Simulation summary

Formula & Symmetry & Case & Method & Remark & Result \\
\hline
ZnGaAlS2O2 & C2 & biaxial ε_∥ = +2%, (001) plane & DFT (PBEsol) & - & volume 16.7 Å³/atom \\
Ru2PtNi & Cmmm & - & r2SCAN meta-GGA & - & density of states within about 0.2 eV of the Fermi level 1.383 states/eV per atom; mean Fermi velocity 3.828 10⁵ m/s; Drude plasma energy (mean over directions) 7.645 eV; resistivity times mean free path, ρλ (mean over directions) 4.258 10⁻¹⁶ Ω m² \\
Ba2SeH2 & I4/mmm & - & AM05 & - & lowest optical phonon at the zone centre (negative if imaginary) 70.60 cm⁻¹; mean electronic relative permittivity 5.350; long-wavelength refractive index (mean over directions) 2.313; birefringence (extraordinary less ordinary index) -0.004 \\
TiNb2Al2 & P4/mbm & lattice fixed to that of TiMo2Al2 & SCAN & - & calculated band gap 0.00 eV \\
Sc3Pd2Zn & P4/mmm & - & HISS & - & volume 18.3 Å³/atom \\
V2MnOs2 & I4mm & - & PET-OMat-S (machine-learned potential) & - & volume 13.4 Å³/atom \\
V7Pt & I4/mmm & - & MACE-MPA-0 (machine-learned potential) & - & lowest optical phonon at the zone centre (negative if imaginary) 123.5 cm⁻¹ \\
TaW2VP4 & P-6m2 & - & PBEsol+SOC & - & density of states within about 0.2 eV of the Fermi level 0.471 states/eV per atom \\
PdLiIn2 & Fm-3m & - & HSE06 hybrid DFT & - & volume 17.5 Å³/atom \\
ordered Hf0.5Zr1.5TaN3 & P-6m2 & - & DFT (PBEsol) & without LO-TO splitting & top optical phonon 658 cm-1 \\
TaWMo2P4 & Amm2 & - & DFT (PBEsol) & - & lowest optical phonon at the zone centre (negative if imaginary) 103.6 cm⁻¹; electron-phonon coupling constant λ 0.258; electrons' mean free path at 300 K 8.840 nm \\
VNbWC3 & I4mm & +0.5% uniaxial strain along [100] & r2SCAN meta-GGA & - & lowest optical phonon at the zone centre (negative if imaginary) 132.5 cm⁻¹ \\